Calculated properties

[our DFT code (r²SCAN)] diamond (111) terminated with 2/3 F and 1/3 H under −2% strain: ionisation potential = 6.55 eV, EA = 2.16 eV
[hybrid DFT (HSE06)] ⅔ H + ⅓ OH on diamond (111) at −0.7% strain: ionisation potential = 4.42 eV
[hybrid DFT (HSE06)] (111) silicon face of cubic SiC strained by −3% and functionalized with one-third of a monolayer each of fluorine, hydrogen and NH2 groups: ionisation potential = 5.77 eV, EA = 3.77 eV
[hybrid DFT (HSE06)] C-face 3C-SiC(111) terminated with 2/3 N and 1/3 CH3 under +0.8% strain: ionisation potential = 5.63 eV, EA = 3.45 eV
[hybrid DFT (HSE06)] +1% strained Si(111) with a mixed 2:1 OCH3/F termination: ionisation potential = 4.74 eV
[hybrid DFT (HSE06)] Si(111) with mixed Br/CH3/P termination (1/3 ML each) under −2% strain: ionisation potential = 5.12 eV, EA = 4.21 eV
[hybrid DFT (HSE06)] CN/Ge(111) under +0.7% strain: ionisation potential = 9.02 eV, EA = 8.47 eV
[VASP (HSE06)] H/SH-functionalized Si(111) (H:SH = 2:1, ε = −1.5%): ionisation potential = 5.09 eV, EA = 4.06 eV
[our DFT code (r²SCAN)] (2/3 CH3 + 1/3 SiH3)/Si(111) (ε = +0.5%): ionisation potential = 4.35 eV
[VASP (HSE06)] F/CN-functionalized Si(111) (F:CN = 2:1, ε = +2%): ionisation potential = 8.04 eV
[VASP (HSE06)] Si(111) terminated with 2/3 Sb and 1/3 As: ionisation potential = 5.47 eV, EA = 4.30 eV
[VASP (HSE06)] Si-face 3C-SiC(111) terminated with 2/3 H and 1/3 As under +1% strain: ionisation potential = 6.46 eV
[our DFT code (r²SCAN)] 2:1 CN:Sb mixed monolayer on the silicon face of cubic (3C) SiC(111) strained by −1%: ionisation potential = 9.29 eV, EA = 7.64 eV
[hybrid DFT (HSE06)] ⅓ CF3 + ⅓ CH3 + ⅓ CN on Ge(111): ionisation potential = 6.53 eV
[our DFT code (r²SCAN)] Si(111) with mixed Cl/H/SiH3 termination (1/3 ML each) under −2.5% strain: ionisation potential = 4.87 eV, EA = 4.40 eV
[our DFT code (r²SCAN)] 2:1 CN:Sb mixed monolayer on the silicon face of cubic (3C) SiC(111) strained by −2%: ionisation potential = 9.18 eV, EA = 7.61 eV